{"formula": "the reaction Si2H6* → SiH3SiH2* + H* on Ru/Si-terminated CsCl-type RuSi(110) precovered with 13.4 O per nm²", "case": "0.97 nm² cell", "xc": "optB88-vdW//rev-vdW-DF2", "remark": "the same calculation in rev-vdW-DF2 missed its lab check on clean surfaces' barriers; the layer has a lower arrangement that the search missed; the saddle has no imaginary mode on a rigid slab; the surface itself rearranges; may include a further rebuilding of the surface; any barrier to entering the layer is left out; DFT didn't follow the whole path", "apparent activation barrier, referenced to the gas-phase reactant [eV]": -0.29}
{"formula": "amorphous Ga2O3 (a-Ga2O3)", "case": "Ga atom (bonded to 4 O at 1.83 to 1.88 Å), defect-free, quenched sample 8", "xc": "LAK on r2SCAN geometries", "remark": "such values missed their lab check; a learned potential made the glass", "⁷¹Ga QCC (C_Q) [MHz]": -13.3}
{"formula": "a-In–Ga–Zn–O with cation ratio In:Ga:Zn = 2:1:3", "case": "O atom (of a hydroxyl; neighbours In at 2.12 Å (which has 4 O), In at 2.32 Å (5 O), In at 2.60 Å (6 O); H at 0.973 Å; 0.97 Å from the defect) at interstitial H (charge +1; as a hydroxyl; nearest metals In at 2.5 Å, In at 2.7 Å, In at 2.8 Å, Zn at 2.9 Å and Zn at 3.1 Å), 1 eV broadening, energy scale calibrated to ZnO's measured peak", "xc": "r2SCAN with half a core hole", "remark": "not checked against measurements; a learned potential made the glass", "σ_peak (O K-edge absorption, 1st of 2 peaks) [Mb]": 0.91, "absolute height of the 2nd of 2 peaks in the oxygen K-edge absorption spectrum [Mb]": 1.52}
{"formula": "Ir(111)-supported Sn3 cluster", "case": "lowest form found, unreacted with the surface", "xc": "RPBE", "remark": "the same calculation in r2SCAN+rVV10 missed its lab check", "average adatom–adatom binding energy per atom of the cluster, isolated-adatom reference (positive = attractive) [eV]": 0.02, "E_(N−1) + E1 − EN (adsorbed clusters and isolated adatom) [eV]": 0.01, "per-atom atomization energy of the supported cluster, to free atoms and the bare surface [eV]": 4.10}
{"formula": "clean (100) surface of TiN", "case": "surface Ti atom (bonded to 5 N, and to N of the adsorbate; 0.1 Å below the adsorbate-free surface's top heavy atom) beside intact adsorbed MeNH2, coverage 0.86 per nm²", "xc": "r2SCAN ΔSCF on r2SCAN+rVV10 geometries", "remark": "its lab check passed, but had no case like this", "Ti 2p3/2 core-level shift with respect to the substrate line [eV]": 0.15, "Ti 2p3/2 core-level shift excluding final-state screening, relative to the same line of the substrate [eV]": 0.22, "Ti 2p3/2 XPS shift due to final-state effects, measured from the substrate's own peak [eV]": -0.07}
{"formula": "individual Ag adatom on Ru(0001) at +3% (tensile) in-plane biaxial strain", "xc": "RPBE", "remark": "the same calculation in r2SCAN+rVV10 missed its lab check on metal adatoms", "atomic adsorption energy with respect to the isolated atom (negative means binding) [eV]": -2.160}
{"formula": "Q³ α-cristobalite SiO2(101) surface (4.9 SiOH nm⁻²)", "case": "band of the umbrella of CH3 bonded to N (6 modes per cell) at the reacting site after the step O-H* + HfCp(NMe2)3 → O-Hf(NMe2)3* + CpH, 1.6 nm² cell", "xc": "r2SCAN+rVV10", "remark": "not checked against measurements; the product may have lower forms", "out-of-plane IR intensity per cell [km/mol]": 0.7}
{"formula": "gaseous SiCpF3", "case": "name: (cyclopentadienyl)trifluorosilane", "xc": "CCSD(T)//ωB97X-D3(BJ)", "remark": "not checked against measurements; the ion is at best metastable", "EA_adiab [eV]": -0.39, "VDE of the anion [eV]": 2.02}
{"formula": "bare (0001) surface of α-Al2O3", "case": "B atom (bonded to 3 C, and to O of the surface) of intact adsorbed BMe3, coverage 0.73 per nm²", "xc": "HSE06 ΔSCF on r2SCAN+rVV10 geometries", "remark": "not checked against measurements", "core-level B 1s binding-energy shift (relative to B bonded to 3 C in gaseous BMe3) [eV]": -0.87}
{"formula": "polar orthorhombic hafnium oxide", "sg": "Pca2_1, #29", "case": "Mg-on-Hf substitution, net spin 0 μB at charge 0 and 1 μB at charge -1", "xc": "r2SCAN", "remark": "one charge is never the lowest (negative U); one vibration describes it poorly; from an extrapolated curve; such barriers missed their lab check, and real ones can be far lower", "height of the crossing point above the initial-state minimum in the configuration coordinate diagram, electron capture at q = 0 [eV]": 0.01}
{"formula": "Pca2₁ Hf0.5Zr0.5O2 with 12.5% Eu on cation sites, compensated by vacancies on 3.12% of O sites", "case": "stress-free, one quasi-random Hf14Zr14Eu4O62 cell, single domain, axis 1 the long one and 3 along the polarization as counted from fluorite", "xc": "r2SCAN", "remark": "not checked against measurements", "C11 [GPa]": 312, "C22 [GPa]": 368, "C33 [GPa]": 372, "C23 [GPa]": 129, "C13 [GPa]": 107, "C12 [GPa]": 135}
{"formula": "substitutional P (on Si) at the (101) twin interface in Strukturbericht C54 TiSi2", "case": "2.49 solute atoms per nm², with a the shortest axis and c the longest", "xc": "r2SCAN + Landauer transport", "remark": "this method missed its lab check on pure metals' clean boundaries; the solute hardly binds there; the solute's site lies off the boundary plane; may not be converged", "excess specific resistance relative to the clean boundary [fΩ m²]": 0.199, "specific resistance (resistance × area) [fΩ m²]": 1.18, "average probability of electron reflection [%]": 43.2, "ballistic Landauer conductance per unit area [×10¹⁵ S/m²]": 0.3658}
{"formula": "C-type scandium oxide", "case": "Mg–H complex (Mg_Sc–H_i), charge 0, C1 symmetry, atom: the defect's H, with 1 O and 1 Mg as neighbours", "xc": "r2SCAN", "single-atom spring constant k_max along the stiffest direction with all other atoms clamped [eV/Å²]": 27.7, "self-force constant along the middle principal axis with the rest of the lattice frozen [eV/Å²]": 5.07, "on-site force constant along the softest direction (all other atoms fixed) [eV/Å²]": 3.16, "harmonic ZPE(H) − ZPE(D) [meV]": 85}
{"formula": "hexagonal boron nitride", "case": "O–H complex (O_N–H_i), at the measured lattice, charge +1, spin 1/2, about Cs symmetry", "xc": "r2SCAN on HSE06 geometries", "total boron spin population [electrons]": 0.10, "total hydrogen spin population [electrons]": 0.33, "total nitrogen spin population [electrons]": 0.54, "total oxygen spin population [electrons]": 0.04}
{"formula": "bixbyite indium oxide", "sg": "Ia-3, #206", "case": "Mo-on-In substitution, charge +2, spin 1/2, on the In site with 6 O at a mean 2.19 Å, about C2 symmetry, nucleus: In with 6 O at 2.11 to 2.29 Å, 3.39 Å from the atom with the most spin, mean of 2 alike", "xc": "DD-PBE0 on HSE06 geometries", "remark": "the isotropic part lacks core polarization", "isotropic part of the ¹¹⁵In hyperfine interaction [MHz]": 204, "axial hyperfine parameter b for indium-115 (with A∥ = a + 2b) [MHz]": 5.25}
{"formula": "α-In2Se3-type GaInTe3 monolayer ordered Te-Ga-Te-In-Te upward", "case": "the polar form is the one with its fourfold metal below, in a form that is polar, but stacked as AbBaC, on the polar form's lattice", "xc": "r2SCAN", "remark": "not checked against measurements; the gap closes away from the polar form, so it's sensitive to the k-mesh", "ΔE_tot w.r.t. the polar polymorph [meV per 5-atom cell]": 9.43}
{"formula": "amorphous Ga-Zn oxide (Ga:Zn = 1:1)", "case": "Zn atom (bonded to 4 O; 2.35 Å from the defect) at interstitial H (charge +1; as a hydroxyl; nearest metals Ga at 2.3 Å, Ga at 2.3 Å, Zn at 2.4 Å, Ga at 2.7 Å and Zn at 3.0 Å)", "xc": "r2SCAN", "remark": "not checked against measurements; a learned potential made the glass; includes a lasting rearrangement of the glass; without the cell's charged background, about 0.2 eV higher per unit of positive charge; with the core hole its sign may differ", "initial-state Zn 1s binding energy relative to the average for zinc in the defect-free film [eV]": 0.11, "initial-state Zn 1s core-level shift (CLS) from the same atom's binding energy in the pristine structure [eV]": 0.13}
{"formula": "p(2×2) buckled-dimer reconstruction of clean Ge(100)", "case": "band of the C-H stretch of CH3 bonded to N (the highest in wavenumber of 3 such; 3 modes per cell) at the reacting site after the step Hf(NMe2)4 → Hf(NMe2)3* + NMe2*, 1.3 nm² cell", "xc": "PBEsol", "remark": "another conformer than in r2SCAN+rVV10; the product may have lower forms", "average length of the bonds undergoing the stretching vibration [Å]": 1.111}
{"formula": "indium zinc oxide (amorphous, 1 In per 2 Zn)", "case": "H atom (of a hydroxyl; nearest O at 1.005 and 1.61 Å; its O has In at 2.15 Å (which has 6 O), In at 2.16 Å (5 O)) at interstitial H (charge +1; as a hydroxyl; nearest metals Zn at 2.2 Å, In at 2.5 Å, In at 2.7 Å, Zn at 2.8 Å and Zn at 2.9 Å)", "xc": "r2SCAN", "remark": "such values missed their lab check, which had only other elements; a learned potential made the glass", "²H quadrupolar coupling constant (C_Q) [MHz]": 0.178, "asymmetry ηQ of the quadrupole coupling tensor": 0.15}
{"formula": "gas-phase dissociative electron attachment e⁻ + TeMe(NHtBu) → Te(NHtBu)⁻ + CH3", "xc": "B2GP-PLYP-D3(BJ)//ωB97X-D3(BJ)", "remark": "not checked against measurements", "thermodynamic threshold (T = 0 K) [eV]": 0.55}
{"formula": "adsorbed cyclo-C(CO)CHCHCHCH on the (100) surface of rhodium", "xc": "RPBE//rev-vdW-DF2", "remark": "the same calculation in rev-vdW-DF2 missed its lab check on binding energies", "harmonic free energy of adsorption at 10 Pa and 200 °C [eV]": -0.86, "harmonic free energy of adsorption at 10 Pa and 300 °C [eV]": -0.56, "harmonic free energy of adsorption at 10 Pa and 400 °C [eV]": -0.28}
{"formula": "amorphous In-Ga-Zn oxide (In:Ga:Zn = 4:1:1)", "case": "O atom (bonded to 1 In, 1 Ga and 1 Zn at 1.82 to 2.10 Å), defect-free, quenched sample 5", "xc": "LAK on r2SCAN geometries", "remark": "such values missed their lab check; a learned potential made the glass", "NQCC C_Q for ¹⁷O [MHz]": 4.42}
{"formula": "one C atom on a free-standing h-BN sheet, one layer thick, with a Stone–Wales bond-rotation defect", "case": "the relaxed defect's two sides differ, and one is called the upper, at its deepest site", "xc": "r2SCAN+rVV10", "remark": "bonds of the sheet break open; new bonds form within the sheet; the atom heals the defect; a lower state that displaces an atom of the sheet isn't counted", "M_tot (spin) [Bohr magnetons]": 2}
{"formula": "sphalerite-structure GaN:Fe (4.17 at.% of cations)", "case": "stress-free, one quasi-random Ga46Fe2N48 cell", "xc": "LDA", "remark": "not checked against measurements", "lattice parameter a [Å]": 4.457}
{"formula": "HfZrO4", "sg": "Pc", "case": "vacancy of O next to a vacancy of Zr, on the O site with 2 Hf + 1 Zr neighbours at a mean 2.11 Å, net spin 1 μB at charge +1 and 0 μB at charge 0, in a metastable form at charge 0", "xc": "r2SCAN", "remark": "such energies were too low in their lab check", "vertical transition energy for radiative electron capture, initial charge state +1 [eV]": 2.21}
{"formula": "Sr,Ta co-doped antipolar orthorhombic Pbca Hf0.5Zr0.5O2 with 3.12% Sr and 6.25% Ta on the cation sites", "case": "stress-free, one quasi-random Zr15Hf14Ta2SrO64 cell", "xc": "LDA", "remark": "not checked against measurements", "smallest pseudocubic lattice constant [Å]": 4.975, "bpc (apc ≤ bpc ≤ cpc) [Å]": 5.025, "longest pseudocubic lattice constant [Å]": 5.200}
{"formula": "adsorbate-free GaAs(110)", "case": "reaction H2S → SH* + H* (dissociative adsorption), 1.35 nm² cell", "xc": "transition-state theory on rev-vdW-DF2//r2SCAN+rVV10", "remark": "r2SCAN+rVV10 missed its lab check on barriers", "log10 k_ads→TS (k in s⁻¹) at 300 °C": 5.0, "log10 k_ads→TS (k in s⁻¹) at 400 °C": 6.1}
{"formula": "m-Hf0.5Zr0.5O2 (-111) slab in vacuum (P21/c, 6 cation layers)", "case": "Hf and Zr in alternate planes, with 2 H2O taken up on each face, doped with 2 Y for Hf and 1 O vacancy per 44 Å² cell, dopants in the middle layers", "xc": "LDA on r2SCAN+rVV10 geometries", "remark": "not checked against measurements", "dopant solution energy (bixbyite Y2O3 consumed, monoclinic HfO2 formed) [eV per Y]": 0.649}
{"formula": "a-SiO2 on a-InGaZnO4 (model 2)", "case": "O atom (bonded to 1 Zn at 1.93 Å and 2 In at 2.06 Å; 2.7 Å from the defect's centre; 2.8 Å into the amorphous InGaZnO4 from the interface) at a Ga vacancy with added H (charge -2; 1.1 Å into the amorphous InGaZnO4 from the interface) in a stack", "xc": "PBEsol ΔSCF on HSE06 geometries", "remark": "atoms' shifts narrowly missed their lab check; one small model of the interface; includes a wider rearrangement of the stack; atoms move off their sites", "O 1s binding energy shift relative to the average inside the defect-free amorphous InGaZnO4 [eV]": -0.93, "initial-state term of the O 1s XPS chemical shift, measured from the mean peak position within the amorphous InGaZnO4 layer of the model without the defect [eV]": -0.90, "O 1s final-state shift, referenced to the mean peak position in the interior of the pristine amorphous InGaZnO4 [eV]": -0.03}
{"formula": "rhodium aluminide (RhAl)", "sg": "Pm-3m, #221", "case": "Ag-on-Al substitution, rich limits set by the pure elements or spontaneous vacancies, ignoring other compounds", "xc": "r2SCAN", "remark": "not checked against measurements", "heat of solution of bulk silver at the Rh-rich limit [eV]": 0.31, "heat of solution of bulk silver at the Al-rich limit [eV]": 2.09}
{"formula": "bare Mo(110)", "case": "surface Mo atom (bonded to 10 Mo, and to 2 O and Ru of the adsorbate; level with the adsorbate-free surface's top heavy atom) beside intact adsorbed Ru(acac)3, coverage 0.65 per nm²", "xc": "PBEsol ΔSCF on r2SCAN+rVV10 geometries", "remark": "its lab check passed, but had no case like this; partly dissociated, with a bond stretched by over 18%; at best metastable, as a reacted form is lower", "Mo 3d5/2 BE (vs. EF, one-point calibration to experiment) [eV]": 228.10, "Mo 3d5/2 core-level shift with respect to the substrate line [eV]": 0.21}
{"formula": "a-In–Ga–Zn–O with cation ratio In:Ga:Zn = 1:4:1", "case": "O atom (neighbours Ga at 1.88 Å (which has 5 O), Zn at 1.95 Å (4 O), Zn at 2.00 Å (4 O), In at 2.42 Å (6 O)), defect-free, quenched sample 3, 1 eV broadening, energy scale calibrated to ZnO's measured peak", "xc": "LAK with a full core hole on r2SCAN geometries", "remark": "such values missed their lab check; a learned potential made the glass", "O K-edge XANES onset energy at σ = 0.25 Mb [eV]": 531.94, "center of gravity of the O K-edge absorption from 528 to 548 eV [eV]": 538.81, "position of the 1st of 4 absorption peaks at the O K edge [eV]": 534.8, "O K-edge photoabsorption peak location (no. 2 of 4) [eV]": 538.4, "O K-edge absorption peak energy (3rd of 4 peaks) [eV]": 541.7, "position of the 4th of 4 absorption peaks at the O K edge [eV]": 543.6}